| Formula | Symmetry | Functional | Result |
|---|---|---|---|
| Ag6ScY2 | #12 | r²SCAN | ω_p 3.10 eV; root mean square (RMS) electron velocity on the Fermi surface 3.84 ×10⁵ m/s; bulk resistivity × electron mean free path 21.6 ×10⁻¹⁶ Ω m²; minimum unscreened plasma frequency 2.85 eV; ω_p,max 3.30 eV; ρλ product along the best axis 20.0 ×10⁻¹⁶ Ω m² |
| Ti2RhPd | I4/mmm | r²SCAN | titanium 3d occupation number per atom 2.8; mean energy of the filled titanium 3d states measured from the Fermi level -2.06 eV; rhodium 4d occupation number per atom 8.3; mean energy of the filled rhodium 4d states measured from the Fermi level -3.08 eV; palladium 4d occupation number per atom 9.2; mean energy of the filled palladium 4d states measured from the Fermi level -4.05 eV |
| potassium yttrium sulfate | #148 | r²SCAN | formation energy per atom -2.25 eV/atom |
| YCd2NpO6 | R3 | r2SCAN+U | NN Np–O separation 2.16 Å; NN Cd–O separation 2.22 Å; NN Y–O separation 2.23 Å |